DFT results

chalcopyrite InAlAs2 in I-42d by r2SCAN+rVV10 → electron effective mass in the ab plane 0.092 m_0, electron effective mass along the c axis 0.094 m_0
MgZnTi2O6 in C2/c by DFT-r2SCAN → electron m* at 6° relative to the c axis 1.3 m_0, m$_e$* at 6° from the (100) plane normal 10 m_0, b-axis electron effective mass 44 m_0